First-principles data

| Formula | Symmetry | Theory | Remark | Lowest q = 0 optical phonon frequency ν_opt (minus sign if imaginary) [cm^-1] |
|---|---|---|---|---|
| Zr3Rh2PdAl3 | #189 | PBEsol | - | 113.4 |
| CsCrSe2 | #166 | MACE-MPA-0 (machine-learned potential) | - | 55.44 |
| Sr2AlGeAs | P21/m | PBEsol | - | 49.61 |
| RhNi2Zn3 | #123 | MACE-MPA-0 (machine-learned potential) | - | 106.4 |
| MgAgCuIn | #216 | PBEsol | - | 92.44 |
| CoPt6Ni5 | Cmmm | EAM (force field) | - | 70.53 |
| Sr2Pd2Ga | #43 | PET-OMAD-S (machine-learned potential) | - | 66.37 |
| MgSc2MnO6 | #148 | CHGNet 0.3.0 (machine-learned potential) | - | 186.3 |
| Cs4TeHI | #107 | r2SCAN | - | 25.52 |
| BaMgO2 | #62 | rigid-ion Morse (force field) | - | 76.84 |
| Y3Cu2In3 | #189 | PBEsol | - | 83.88 |
| Ga2AlB2P5 | Cm | PET-OMAD-S+D3(BJ) (machine-learned potential) | - | 88.95 |
| SnPtO4 | Cmmm | MACE-MPA-0 (machine-learned potential) | - | 46.89 |
| BaMg2AgGa | #107 | r2SCAN | - | 79.67 |
| Mg2La3Ag | P4/mmm | PET-OMAD-S (machine-learned potential) | - | 53.61 |
| PtCu8 | #139 | MEAM (force field) | - | 99.07 |
| TiIrZnGa | #216 | MACE-MPA-0 (machine-learned potential) | - | 104.2 |
| Ni3Au2CuSn6 | #164 | PBEsol | - | 46.50 |
| SrRu2O6 | #193 | MACE-MPA-0 (machine-learned potential) | - | 43.76 |
| BaZnAlSi2 | #119 | MACE-MPA-0 (machine-learned potential) | doubtful: it relaxed to a cell whose proportions differ from the given one's by over 8% | 84.75 |
| Ti2Ru3Sb2 | #160 | SevenNet-0 (machine-learned potential) | - | 60.44 |
| BaPdIn | C2/m | PET-OMat-S (machine-learned potential) | - | 44.61 |
| BaAgF6 | #166 | SevenNet-0 (machine-learned potential) | - | 42.84 |
| Mo2S2SeTe | #8 | MACE-MPA-0+D3(BJ) (machine-learned potential) | - | 20.71 |